Simulation summary

In experiments on MnGeO3 (orthopyroxene (enstatite type), Pbca), the density is 4.777 g/cm³ (X-ray lattice constants). We ran HSE06 on ilmenite-type manganese metagermanate and found that its computed lowest direct bandgap is 3.74 eV, its theoretical density is 5.60 g/cc and its decomposition energy (negative if stable) is 9 meV per atom.
We ran r2SCAN on a (010) slab of Pd1 Y3 (Pnma, No. 62) and found that its electron work function is 2.9 eV.